Crystal  Case  Method  Remark  Zero-point energy change on sublimation [kJ mol⁻¹]
solid Ru(C5H4Br)(C5H5) (C5H4Br has SMILES Brc1ccc[cH-]1)  P21/m molecular crystal with 2 formula units in the primitive unit cell  rev-vdW-DF2  this method missed its lab check on differences between like compounds  -2.7